At the PET-OMat-S (machine-learned potential) level, SrHfSb2 (No. 166) shows a volume of 30.2 Å³/atom.
According to HSE06, a neutral Co-site vacancy in MnCoNi6 (No. 12) (32-atom cell) (remark: doubtful: the cells may be in different spin or electronic states, so their differences needn't come from the stated change) has a net spin moment of the cell of 40.73 μB.
According to PBEsol, a (110)-oriented TaB2 surface (No. 141) (11.2 Å film) has a work function of 4.27 eV. In experiments on TaB2 (P6/mmm), the work function is 4.06 eV (extrapolated to 0 K from linear high-temperature dependence).
At the HSE06+D3(BJ) level, WMo2S3Te3 (Cm) (remark: doubtful: it includes the strain energy of another functional's geometry) shows an energy of formation of -0.58 eV/atom.
According to Stillinger-Weber (force field), Hg2Zn3SeS3Te (Pm) has a volume of 24.3 Å³/atom.
At the r2SCAN level, Sr2IrCd2 (No. 12) shows a density of 6.909 g/cm³, a mean distance to the nearest neighbour of 2.903 Å, a β of the conventional cell of 111.9 ° and a mean distance from Cd to its 2 nearest neighbours of 2.790 Å.
At the vdW-DF3-opt2 level, substitutional Ag on the Ta site in TaSi2 (No. 153) (1 in 9) (remark: doubtful: it includes the strain energy of another functional's geometry) shows a substitution energy of 3.67 eV.
At the r2SCAN+rVV10 level, a two-dimensional structure of WSeTe (No. 59) (1 layer) shows a cleavage energy of 0.35 J/m2.
According to PBEsol, substitutional Y on the Sn site in L12 Ni3Sn (1 in 8) has a substitution energy of 0.18 eV.
At the r2SCAN+SOC level, VWAsP (No. 31) shows a density of states within about 0.2 eV of the Fermi level of 0.572 states/eV per atom.
At the HSE06 level, the (010) surface of HNiOCl (R3m) (4.9 Å film) shows a computed band gap of 3.48 eV.
According to WC, Ga4Al2PSb3As2 (P1) (remark: doubtful: it includes the strain energy of another functional's geometry) has an energy of mixing from Ga4Al2PAs5 and Ga4Al2PSb5 in the R3 structure of 15.27 meV/atom.
According to r2SCAN+D3(BJ), a (11-20)-oriented Hf3O surface (No. 182) (13.8 Å film) has a work function of 3.44 eV.
According to PBEsol, Si substituting for Al in Fe2ZnAl (P4/mmm) (1 in 8) has a lattice constant a of 3.623 Å, a lattice constant c of 3.658 Å, a mean distance from the doped site to its 12 nearest neighbours of 2.541 Å and a change in volume per atom of -0.748 %.
According to TM, a (100)-oriented ZrTiAs2Te2 surface (No. 44) (3.6 Å film) (remark: doubtful: it includes the strain energy of another functional's geometry) has a surface energy of 0.95 J/m2.
According to HSE12s, a (100)-oriented K2NaTiOF5 surface (No. 107) (11.7 Å film) has a computed smallest direct gap of 6.363 eV.